Computed values

SnCa8Ge2 (C2/m) by r2SCAN → net magnetic moment μ 0.12 μB per atom
Cs2ZnV3F12 (R-3m) by r2SCAN+U → magnetisation μ0M 0.29 T, spin polarisation P(EF) 100 %